crystal; space group; theory; result
BaGaPO; #156; DFT-HSE06; "calculated least direct gap 2.45 eV; calculated band gap with spin-orbit coupling 2.38 eV"
Ba₂CeTiO₆; #12; DFT-HSE06; "calculated least direct gap 4.08 eV; calculated band gap with spin-orbit coupling 3.92 eV"
C14H17NO2S3; P-1; r²SCAN+rVV10; calculated least direct gap 2.96 eV
KScO₂; #166; DFT-HSE06; "calculated least direct gap 5.89 eV; calculated band gap with spin-orbit coupling 5.35 eV"